Simulation summary

PBE+D3(BJ) gives a 2D form of HfSSe (P-3m1, no. 164) (1 monolayer) a ⟨d_NN⟩ of 2.584 Å, a thickness d from the bottommost to the topmost atom of 3.032 Å and a lattice constant a of 3.669 Å.
DFT (PBEsol) gives the (10-10) surface of wurtzite ZnSe (P63mc) (13.8 Å film) a ⟨d_NN⟩ of 2.401 Å, a slab thickness between the outermost nuclei of 11.90 Å and a shortest interatomic distance of 2.323 Å.
DFT (PBE) gives TiVO₄(100) surface (Cmmm, no. 65) (d_slab = 13.0 Å) a ⟨d_NN⟩ of 1.848 Å, a slab thickness between the outermost nuclei of 12.79 Å and a shortest interatomic distance of 1.751 Å.
DFT (PBEsol) gives the (10-10) surface of V2AlC MAX phase (P63/mmc) (10.0 Å film) a ⟨d_NN⟩ of 2.149 Å, a slab thickness between the outermost nuclei of 9.023 Å and a shortest interatomic distance of 1.936 Å.
DFT (PBEsol) gives the (001) surface of karrooite (MgTi2O5) (Cmcm) (15.0 Å film) a ⟨d_NN⟩ of 1.856 Å, a slab thickness between the outermost nuclei of 13.96 Å and a shortest interatomic distance of 1.676 Å.
DFT (PBE) gives a film with its surfaces parallel to the (010) planes of WZrSi₂ (thickness: approx. 10 Å, indexing: ordered cell, substitution: V for outermost Zr) a ⟨d_NN⟩ of 2.484 Å, a thickness d from the bottommost to the topmost atom of 8.833 Å and a shortest interatomic distance between a substituted site and the remainder of the film of 2.354 Å.
DFT (PBEsol) predicts that the (11-20) surface of CdCoTe2 (R3m) (6.4 Å film) (remark: not the ground state; doubtful) has a ⟨d_NN⟩ of 2.537 Å and a shortest interatomic distance of 2.204 Å.
DFT (PBE) predicts that the (010) surface of Mg3CdO4 (C2/m) (7.7 Å film) has a ⟨d_NN⟩ of 2.076 Å, a slab thickness between the outermost nuclei of 6.448 Å and a shortest interatomic distance of 1.959 Å.